Crystal & System & Method & Remark & Transition-state destabilisation relative to the clean surface, both energies referenced to the gas (positive = less stable) [eV] \\
\hline
reaction Ni(acac)2* → Ni(acac)* + acac* on Al/Ni-terminated NiAl(110) precovered with 12.2 Al per nm² & 1.64 nm² cell, acac: acetylacetonate & r2SCAN+rVV10//rev-vdW-DF2 & the same calculation in rev-vdW-DF2 missed its lab check on clean surfaces' barriers; the barrier may be far too high, as the path may not begin at the reactant's lowest pose; the saddle has no imaginary mode on a rigid slab; the saddle is mainly another motion than the bond's breaking; it binds differently on the clean surface; the clean surface's value is doubtful & -1.39 \\
reaction Ru(chd)(CO)3* + O* → Ru(CO)3* + cyclo[CH(O)CH2CH2CHCHCH]* on Ru(0001) precovered with 5.0 O per nm² & 1.59 nm² cell, chd: 1,3-cyclohexadiene & RPBE//rev-vdW-DF2 & the layer rearranges into a higher form than its reference, and a lower one may exist; only an estimate, as no saddle converged; the clean surface's cell may differ in width; the clean surface's value is doubtful & 2.30 \\
reaction Co(CO)3(NO)* → Co(CO)3* + NO* on Co/Si-terminated CoSi(100) precovered with 6.8 Cl per nm² & 1.17 nm² surface supercell & optB88-vdW//rev-vdW-DF2 & the same calculation in rev-vdW-DF2 missed its lab check on clean surfaces' barriers; the surface itself rearranges; the layer rearranges into a higher form than its reference, and a lower one may exist; the clean surface's value is doubtful & 1.95 \\
ZnCl$_{2}$(a) → ZnCl(a) + Cl(a) on the Rh(111) surface with a preadsorbed zinc density of 11.9 atoms/nm² & 1.01 nm² surface supercell & r2SCAN+rVV10//rev-vdW-DF2 & the same calculation in rev-vdW-DF2 missed its lab check on clean surfaces' barriers; the surface itself rearranges; the slab's lower magnetic state isn't used; the clean surface's value is doubtful; the top lies below the separated reactants or products & -1.28 \\
the reaction SiH2Cl2* → SiH2Cl* + Cl* on Si-terminated C54-TiSi2(111) precovered with 3.7 N(CH3)2 per nm² & 1.36 nm² cell & RPBE//rev-vdW-DF2 & the layer rearranges into a higher form than its reference, and a lower one may exist; it binds differently on the clean surface; the clean surface's value is doubtful & 1.51 \\
ALD surface step HI* + Cl* → HCl* + I* on Mo(110) with 8.9 nm⁻² of preadsorbed Cl & 1.12 nm² surface supercell & r2SCAN+rVV10//rev-vdW-DF2 & the same calculation in rev-vdW-DF2 missed its lab check on clean surfaces' barriers; it binds differently on the clean surface & 2.87 \\
H$_{2}$* → 2 H* on EtCp/Ir(111) at 2.5 EtCp nm⁻² & 1.61 nm² surface supercell & rev-vdW-DF2 & this method missed its lab check on clean surfaces' barriers; the saddle is mainly another motion than the bond's breaking; the clean surface's cell may differ in width; the clean surface's value is doubtful & 0.33 \\
the reaction Al(C2H5)3* → Al(C2H5)2* + C2H5* on Al-terminated θ-CuAl2(001) precovered with 1.1 acac per nm² & 1.83 nm² cell, acac: acetylacetonate & RPBE//rev-vdW-DF2 & the clean surface's cell may differ in width & 0.00 \\
dissociation of adsorbed Si$_{3}$H$_{8}$ into adsorbed SiH$_{3}$SiH$_{2}$SiH$_{2}$ and H on O-covered, Si-terminated tetragonal MoSi$_{2}$(112) (12.1 O nm⁻²) & 1.24 nm² surface supercell & optB88-vdW//rev-vdW-DF2 & the same calculation in rev-vdW-DF2 missed its lab check on clean surfaces' barriers; the layer has a lower arrangement that the search missed; the surface itself rearranges; may include a further rebuilding of the surface; the saddle is mainly another motion than the bond's breaking; it binds differently on the clean surface & 0.23 \\
decomposition of Ir(CH$_{2}$CHCH$_{2}$)$_{3}$* to Ir(CH$_{2}$CHCH$_{2}$)$_{2}$(CH$_{2}$CHCH)* + H* over Al/Ir-terminated IrAl(110) in the presence of coadsorbed CH$_{2}$CHCH$_{2}$ (2.8 nm⁻²) & 1.79 nm² surface supercell & r2SCAN+rVV10//rev-vdW-DF2 & the same calculation in rev-vdW-DF2 missed its lab check on clean surfaces' barriers; the clean surface was searched harder than the layer; it binds differently on the clean surface & 0.21 \\